orthorhombic GaSeTeTl (space group Ima2, orthorhombic) | PBE0 (remark: doubtful: it includes the strain energy of another functional's geometry) | formation energy referenced to the I4/mcm phases of TlGaTe2 and TlGaSe2 11.05 meV atom⁻¹